First-principles data

Compound & Symmetry & System & Theory & Remark & Result \\
\hline
a free-standing (010) film of 6 cation layers cut from polar orthorhombic (Pca21) ZrO2 & - & polar axis c, 2×1 cell, bare, doped with 1 La for Zr and 1 interstitial H per 54 Å² cell, dopants in the middle layers & one-shot HSE06 on r2SCAN+rVV10 orbitals and geometries & not checked against measurements; the doped film is only metastable & solution energy (taking up hexagonal La2O3 and H2O and giving off monoclinic ZrO2) -0.238 eV per La \\
a free-standing (100) film of 6 cation layers cut from polar orthorhombic (Pca21) ZrO2 & - & polar axis c, 1×2 cell, bare, doped with 1 Nb for Zr and 1 N for O per 51 Å² cell, dopants in the outermost cation layer & one-shot HSE06 on r2SCAN+rVV10 orbitals and geometries & the same calculation in r2SCAN+rVV10 missed its lab check; the doped film is only metastable with the dopants in the middle & segregation energy from the film's middle (negative if favorable) -0.701 eV per Nb \\
4H-silicon carbide & P6_3mc, #186 & complex formed by magnesium incorporated on the silicon sublattice and antisite silicon on the carbon sublattice, 4H polytype, charge +3, spin 1/2, on the quasi-cubic site of C and the quasi-cubic site of Si, about Cs symmetry, nucleus: Si with 3 C at 1.86 to 1.89 Å, 3.25 Å from the atom with the most spin & HSE06 & the isotropic part lacks core polarization & principal ²⁹Si hyperfine value (smallest in size) 31.4 MHz; principal ²⁹Si hyperfine value (middle in size) 31.6 MHz; principal ²⁹Si hyperfine value (largest in size) 54.7 MHz \\
zincblende zinc telluride & - & indium incorporated on the zinc sublattice, q = +1, without phonon-carrier scattering & PBEsol (partly with r2SCAN force constants) + T-matrix and Boltzmann transport & the same calculation in r2SCAN missed its lab check on dopants that give free carriers; the defect's scattering is probably a little low; the change in the bonds probably reaches beyond the atoms calculated & lattice thermal conductivity at 300 K (1e17 defects/cm³) 21.6 W/(m K); lattice thermal conductivity at 300 K (1e18 defects/cm³) 21.6 W/(m K); lattice thermal conductivity at 300 K (1e19 defects/cm³) 21.2 W/(m K); lattice thermal conductivity at 300 K (1e20 defects/cm³) 18.1 W/(m K); lattice thermal conductivity at 300 K (1e21 defects/cm³) 9.44 W/(m K) \\
P at the Σ = 9 (114)[1-10] symmetric tilt grain boundary in fcc Rh & - & 0.82 at/nm² of solute & RPBE & the same calculation in r2SCAN missed its lab check & segregation energy from its most stable site in bulk Rh (negative if bound) (most stable site) -0.89 eV \\
Al,Ti-codoped polar orthorhombic (Pca2_1) Hf0.5Zr0.5O2 with Al on 6.25% and Ti on 3.12% of the cation sites and compensating vacancies on 1.56% of the O sites & - & unstressed, one Zr15Hf14Al2TiO63 special quasi-random structure, single-domain, long axis labelled 1, positive 3 along the polarization relative to the fluorite parent phase & r2SCAN+rVV10 & not checked against measurements & piezoelectric constant e33 -1.68 C/m²; piezoelectric constant e31 -2.22 C/m²; piezoelectric constant e32 -1.76 C/m²; piezoelectric constant e15 -0.35 C/m²; piezoelectric constant e24 0.86 C/m² \\
non-crystalline Ga-Zn oxide of metal composition Ga:Zn = 2:1 & - & Ga atom (bonded to 5 O; 3.85 Å from the defect) at an O vacancy with one H 3.0 Å away (charge -1; as H on metal; the missing O was bonded to 2 Ga and 2 Zn; the metals nearest to the vacant site are Ga at 1.1 Å, Ga at 1.7 Å, Zn at 2.5 Å, Ga at 3.2 Å and Zn at 3.4 Å) & HSE06 on r2SCAN geometries & such values missed their lab check; a learned potential made the glass; metals trap two of the electrons; includes a lasting rearrangement of the glass; the sign means little, as η is near 1 & quadrupole coupling C_Q of ⁷¹Ga 6.4 MHz \\
Ge(111), with one Br on each top Ge atom & - & etch step (*Ge)3GeBr + H2O(g) → (*Ge)3Ge(OH) + HBr(g) (H2O replacing Br), 1.25 nm² cell & ωB97M-V//r2SCAN+rVV10 & not checked against measurements & adsorption energy before reaction (negative if bound) -0.13 eV; reaction energy (from the separated reactants to the separated products) 0.74 eV; reaction energy (from the separated reactants to the adsorbed products, before desorption) 0.44 eV; desorption energy of the gaseous product 0.29 eV \\